- Rh8CdZn7Sb8 (space group Immm), (101) surface: r2SCAN meta-GGA (remark: on the Rh side of (101), with the saddle 0.39 eV below the gas) barrier to splitting gaseous H2 in r2SCAN 0 eV
- ScTaGe₄(100) surface (space group #38): r2SCAN meta-GGA (remark: on (100), with the saddle 0.20 eV below the gas) barrier to splitting gaseous H2 in r2SCAN 0 eV
- AuAlS₂(100) surface (space group #33): r2SCAN meta-GGA (remark: on (100), next to Au) barrier to splitting gaseous H2 in r2SCAN 0.59 eV, barrier to splitting adsorbed H2 in r2SCAN 0.65 eV, transition-state energy for splitting H2 in r2SCAN 0.59 eV, energy of H2's fragments side by side in r2SCAN 0.33 eV
- Ti₉O₂N₄(112̄3) surface (space group #165): the study of a molecule's splitting in DFT (r2SCAN, on a path from the gas that only a learned potential relaxed) (remark: on (11−23)) barrier to splitting gaseous H2 in r2SCAN 0 eV
- Cs₃InO₃(100) surface (space group #14): r2SCAN meta-GGA (remark: on (100), with the saddle 0.15 eV below the gas) barrier to splitting gaseous H2 in r2SCAN 0 eV
- BaCo₃O₆(001) surface (space group #63): r2SCAN meta-GGA (remark: on (001), next to Ba and O) barrier to splitting gaseous H2 in r2SCAN 0.01 eV, barrier to splitting adsorbed H2 in r2SCAN 0.22 eV, transition-state energy for splitting H2 in r2SCAN 0.01 eV, energy of H2's fragments side by side in r2SCAN -0.23 eV
- MnCo2Al4 (space group R-3m), (0001) surface: r2SCAN meta-GGA (remark: on (0001), next to Al) barrier to splitting gaseous H2 in r2SCAN 0.26 eV, transition-state energy for splitting H2 in r2SCAN 0.26 eV
- Ni₂Al₂Si(112̄0) surface (space group #164): r2SCAN meta-GGA (remark: on (11−20), nearest to Ni) barrier to splitting gaseous H2 in r2SCAN 0.17 eV
- Ba₂O(101) surface (space group #129): r2SCAN meta-GGA (remark: on (101), next to Ba) barrier to splitting gaseous H2 in r2SCAN 0.08 eV, energy of H2's fragments side by side in r2SCAN -1.33 eV, transition-state energy for splitting H2 in r2SCAN 0.08 eV
- Rh₄GeSbAs₂(001) surface (space group #6): r2SCAN meta-GGA (remark: on the As side of (001), next to Rh) barrier to splitting gaseous H2 in r2SCAN 0.18 eV, barrier to splitting adsorbed H2 in r2SCAN 0.29 eV, transition-state energy for splitting H2 in r2SCAN 0.18 eV, energy of H2's fragments side by side in r2SCAN 0.14 eV
- YPtSb(100) surface (space group #216): the study of a molecule's splitting in DFT (r2SCAN, on a path from the gas that only a learned potential relaxed) (remark: on (100)) barrier to splitting gaseous H2 in r2SCAN 0 eV
- Hf₃GeO₈(001) surface (space group #121): r2SCAN meta-GGA (remark: on the second side of (001), next to Hf and O) barrier to splitting gaseous H2 in r2SCAN 0.63 eV, barrier to splitting adsorbed H2 in r2SCAN 0.74 eV, transition-state energy for splitting H2 in r2SCAN 0.63 eV, energy of H2's fragments side by side in r2SCAN 0.51 eV
- AsTeSe(201̄) surface (space group #12): r2SCAN meta-GGA (remark: on (20−1), next to Se and Te) barrier to splitting gaseous H2 in r2SCAN 1.13 eV, energy of H2's fragments side by side in r2SCAN 0.75 eV, transition-state energy for splitting H2 in r2SCAN 1.13 eV
- ordered Sr₂.₅Ca₀.₅SiO₅(102) surface (space group #103): r2SCAN meta-GGA (remark: on the first side of (102), with the saddle 0.12 eV below the gas) barrier to splitting gaseous H2 in r2SCAN 0 eV
- MgPtTe (space group F-43m), (110) surface: r2SCAN meta-GGA (remark: on (110), nearest to Pt) barrier to splitting gaseous H2 in r2SCAN 0.08 eV, transition-state energy for splitting H2 in r2SCAN 0.08 eV
- Na₆Bi₂O(111) surface (space group #15): r2SCAN meta-GGA (remark: on (111), nearest to Na) barrier to splitting gaseous H2 in r2SCAN 0.08 eV, barrier to splitting adsorbed H2 in r2SCAN 0.17 eV, transition-state energy for splitting H2 in r2SCAN 0.08 eV
- Hf2In2C (space group P63/mmc), (0001) surface: r2SCAN meta-GGA (remark: on (0001), next to In) barrier to splitting gaseous H2 in r2SCAN 1.18 eV, transition-state energy for splitting H2 in r2SCAN 1.18 eV, energy of H2's fragments side by side in r2SCAN 0.40 eV
- Os2ZnGa2 (space group I4/mmm), (001) surface: r2SCAN meta-GGA (remark: on (001), next to Ga) barrier to splitting gaseous H2 in r2SCAN 0.94 eV, transition-state energy for splitting H2 in r2SCAN 0.94 eV, energy of H2's fragments side by side in r2SCAN -0.11 eV
- Rb₂Cr₂O₇(100) surface (space group #15): r2SCAN meta-GGA (remark: on (100), nearest to O) barrier to splitting gaseous H2 in r2SCAN 1.34 eV, energy of H2's fragments side by side in r2SCAN 0.07 eV, transition-state energy for splitting H2 in r2SCAN 1.34 eV
- P₄S₃I₂(100) surface (space group #62): r2SCAN meta-GGA (remark: on (100), next to P and S) barrier to splitting gaseous H2 in r2SCAN 1.33 eV, energy of H2's fragments side by side in r2SCAN 0.25 eV, transition-state energy for splitting H2 in r2SCAN 1.33 eV
- Rb₂SrSnO₄(100) surface (space group #82): r2SCAN meta-GGA (remark: on (100), next to O, Rb and Sr) barrier to splitting gaseous H2 in r2SCAN 0.01 eV, barrier to splitting adsorbed H2 in r2SCAN 0.17 eV, transition-state energy for splitting H2 in r2SCAN 0.01 eV, energy of H2's fragments side by side in r2SCAN -0.33 eV
- Rh₂BiSb(001) surface (space group #11): r2SCAN meta-GGA (remark: on (001), with the saddle 0.04 eV below the gas) barrier to splitting gaseous H2 in r2SCAN 0 eV
- HoGa₂(103) surface (space group #74): r2SCAN meta-GGA (remark: on (103)) barrier to splitting gaseous H2 in r2SCAN 0 eV
- Ca₁₆Bi₁₂Sc₁₅TaS₂₀(011̄8) surface (space group #160): r2SCAN meta-GGA (remark: on the Ca7Bi4Sc5S10 side of (01−18), next to Bi and Sc) barrier to splitting gaseous H2 in r2SCAN 1.34 eV, barrier to splitting adsorbed H2 in r2SCAN 1.76 eV, transition-state energy for splitting H2 in r2SCAN 1.34 eV
- ruthenarsenite (RuAs), (011) surface: r2SCAN meta-GGA (remark: on (011), with the saddle 0.35 eV below the gas) barrier to splitting gaseous H2 in r2SCAN 0 eV
- Ti2GeSe (space group Pmma), (001) surface: r2SCAN meta-GGA (remark: on the Ge side of (001), with the saddle 0.05 eV below the gas) barrier to splitting gaseous H2 in r2SCAN 0 eV
- fluorite-type CoSi₂(111) surface (space group #225): r2SCAN meta-GGA (remark: on (111), nearest to Co) barrier to splitting gaseous H2 in r2SCAN 0.52 eV, transition-state energy for splitting H2 in r2SCAN 0.52 eV
- Ti₉Cd₂Tl₂Al₂C₅(0001) surface (space group #160): r2SCAN meta-GGA (remark: on the first side of (0001), next to Tl) barrier to splitting gaseous H2 in r2SCAN 1.58 eV, transition-state energy for splitting H2 in r2SCAN 1.58 eV, energy of H2's fragments side by side in r2SCAN 0.93 eV
- NiCuZnSn(110) surface (space group #216): r2SCAN meta-GGA (remark: on (110), nearest to Ni) barrier to splitting gaseous H2 in r2SCAN 0.18 eV
- Sr₃Ir₂O₇(100) surface (space group #15): r2SCAN meta-GGA (remark: on (100), next to O and Sr) barrier to splitting gaseous H2 in r2SCAN 0.16 eV, barrier to splitting adsorbed H2 in r2SCAN 0.25 eV, transition-state energy for splitting H2 in r2SCAN 0.16 eV, energy of H2's fragments side by side in r2SCAN 0.11 eV
- MnRh₂Ga₂Al₂(011̄5) surface (space group #166): r2SCAN meta-GGA (remark: on (01−15), with the saddle 0.28 eV below the gas) barrier to splitting gaseous H2 in r2SCAN 0 eV
- GaTi₂CO₂(0001) surface (space group #166): r2SCAN meta-GGA (remark: on the Ga side of (0001), next to Ga) barrier to splitting gaseous H2 in r2SCAN 1.29 eV, transition-state energy for splitting H2 in r2SCAN 1.29 eV, energy of H2's fragments side by side in r2SCAN 1.12 eV